Computed values

| Crystal | Case | Method | Remark | Result |
|---|---|---|---|---|
| freestanding (011)-oriented Hf0.5Zr0.5O2 thin film 8 cation layers thick, cut from the ferroelectric orthorhombic Pca2_1 phase | c-axis polarization, alternating hafnium and zirconium planes, uptake of 2 H2O per face, negative face gaining 1 H⁺ from the positive face, both per 37 Å² cell | one-shot HSE06 on r2SCAN+rVV10 orbitals and geometries | not checked against measurements; the bare film is only metastable; sensitive to the arrangement of H | change in ionisation energy from the bare film (from the bulk band edge, mean of both faces) 0.53 eV |
| Br-terminated Si(100)-(2×1) (one Br per dimer atom) | one impact of a neutral 25 eV Ne atom, impinging along the normal, aimed 0.1 Å from the highest Si, with the line 0.77 Å from an Br atom 2.1 Å over the top and 0.10 Å from an Si atom in the top level, surface at 0 K, depths below the host's highest atom (above it negative) | r2SCAN molecular dynamics | one trajectory, not a mean | kinetic energy of the slab (at 0.8 fs) 0.00 eV; kinetic energy of the slab (at 5 fs) 0.00 eV; kinetic energy of the slab (at 9.3 fs) 0.01 eV; kinetic energy of the slab (at 13.8 fs) 0.28 eV; kinetic energy of the slab (at 17.3 fs) 2.14 eV; kinetic energy of the slab (at 21.1 fs) 6.17 eV |